DFT results

With r2SCAN, we obtain for Ge (Fd-3m) with N on 3.12% of the Ge sites (1.4×10²¹ cm⁻³) (periodic array of neutral dopants, at the undoped r2SCAN lattice, no spin-orbit coupling, conduction band edge taken at L) (remark: not checked against measurements; one dopant per cell can't show mixed charge states) a number of free charge carriers in the host bands per impurity atom of 0.00. With TASK on r2SCAN geometries, we obtain for InGaZnO$_4$ (R3m) doped with aluminum to 4.9×10²⁰ atoms/cm³ (4% of the gallium sites) (Ga and Zn on separate crystal planes, periodically arranged neutral dopants, cell fixed to the undoped r2SCAN one, spin-orbit interaction omitted) (remark: not checked against measurements) a number of free charge carriers in the host bands per impurity atom of 0.00.